| Compound | Space group | Functional | Remark | Magnetic moment [Bohr magnetons per atom] |
|---|---|---|---|---|
| GaSrGeH | P3m1 | r2SCAN+rVV10 | - | 0.00 |
| ScSr2O3Cl | P4/nmm | r2SCAN+rVV10 | - | 0.00 |
| B2 MgTm | - | r²SCAN | 4f moments left out | 0.00 |
| Cu9Tl2Se6 | P422 | r²SCAN | - | 0.00 |
| TaPbF9 | C2/c | optB86b-vdW | - | 0.00 |
| Li7O2I3 | I4/mmm | r2SCAN+D4 | - | 0.00 |
| InHg2LiTe4 | I-42m | r2SCAN+rVV10 | - | 0.00 |
| WAs2 | C2/m | PBEsol | - | 0.00 |
| Cs3BN2 | I4/mmm | r2SCAN+rVV10 | - | 0.00 |
| PdPtCu | P2/m | r²SCAN | - | 0.00 |
| AcAg2KCl6 | P-1 | r2SCAN+rVV10 | - | 0.00 |
| CuLi | Pm-3m | r2SCAN+rVV10 | - | 0.00 |
| Rb2PdF6 | Fm-3m | r²SCAN | - | 0.00 |
| half-Heusler AlLiSi | - | r2SCAN+rVV10 | - | 0.00 |
| HoAl3C3 | P63/mmc | r²SCAN | 4f moments left out | 0.00 |
| ThS2 (thorium disulphide) | Fm-3m | r2SCAN+rVV10 | - | 0.00 |